{"formula": "thermal ALD of Mo on Mo(110) using MoI₄ and HCOOH", "case": "doses: 10 Pa for 2 s then 100 Pa for 10 s, with 5 s purges", "xc": "a mean-field microkinetic model on RPBE//rev-vdW-DF2 (worse than guessing on published processes)", "remark": "this model missed its lab check; saturation is unsure, as dense layers rebuild the surface; no growth of Mo; that may be false, as this functional puts deposition too far uphill", "net growth per cycle of molybdenum at a deposition temperature of 100 °C [atoms/nm²]": 0.00}